First-principles data

TaN(001)/a-HfO2/TaN(001) sandwich structure with 4.8 additional oxygen atoms per square nanometre, interface (1) / DFT (r2SCAN) (remark: one small model of the interface) / metal gate/oxide interface bond density for N-Hf bonds: 2.4 per nm² / ⟨d(N-Hf)⟩ for bonds from the electrode to the oxide: 2.36 angstrom / metal gate/oxide interface bond density for Ta-O bonds: 14.3 per nm² / ⟨d(Ta-O)⟩ for bonds from the electrode to the oxide: 2.04 angstrom